DFT results

We ran r2SCAN on B at the Si position adjacent to Zr at the Si position in alpha-quartz SiO2 (P3221, #154) (charge -1, atom: B with 4 O at 1.46 to 1.49 Å, part of the defect) and found that its ground-state Bader charge of B is 2.41 e. When B at the C position adjacent to a missing C atom in 4H-SiC (4H polytype, charge -1, on the C site with 4 Si at 1.89 Å, atom: B with 4 Si at 1.92 to 1.99 Å, part of the defect) is calculated with r2SCAN, the ground-state Bader charge of B is -2.39 e. We ran r2SCAN on C at the N position in c-BN (charge +1) and found that its Q_B (Bader, single atom at r = 1.5 Å from the defect centre) is 2.11 e, its q_Bader(B) averaged over 2 atoms 1.6 Å from the defect center is 2.11 e, its Q_B (Bader, single atom at r = 1.8 Å from the defect centre) is 2.06 e, its q_Bader(N) averaged over 3 atoms 2.5 Å from the defect center is -2.10 e, its q_Bader(N) averaged over 8 atoms 2.6 Å from the defect center is -2.18 e and its Q_N (Bader, single atom at r = 2.7 Å from the defect centre) is -2.15 e. When a B atom (bonded to 3 F, and to O of the surface) of intact adsorbed BF3 on O/TiN(111) (1 ML in bulk-continuation N sites, 1/3 of the O present as OH) (coverage 1.08 per nm²) is calculated with r²SCAN on r²SCAN+rVV10 geometries (remark: an idealized termination), the Bader charge on B in the ground state is 2.46 e, the QTAIM charge of B in the presence of the core hole, including the hole's charge is 2.26 e and the adsorbate's uptake of Bader electrons in response to core ionisation (overstates the charge transfer) is 0.57.